First-principles data

[r2SCAN] tetragonal V2GaAl5 (P-4m2): transport spin polarisation Pt (negative for minority spin) = 0.0 %, minimum directional plasma frequency = 0.94 eV, max. eigenvalue of the ωp tensor = 1.36 eV, electron mean free path–resistivity product λρ_0 = 90.2 10⁻¹⁶ Ω m², best-axis resistivity scaling figure of merit ρ0 × λ = 55.5 10⁻¹⁶ Ω m², ρλ along the worst axis = 131.2 10⁻¹⁶ Ω m²